revTPSS run on Sn2SrTeS2 (C2, No. 5) (remark: doubtful: it includes the strain energy of another functional's geometry) finished: alloy formation enthalpy from the Immm parent compounds SrSn2Te3 and SrSn2S3 = 35.04 meV atom⁻¹
revTPSS run on Sr2Sn4Te5S (C2/m) (remark: doubtful: it includes the strain energy of another functional's geometry) finished: alloy formation enthalpy from the Immm parent compounds SrSn2Te3 and SrSn2S3 = 12.72 meV atom⁻¹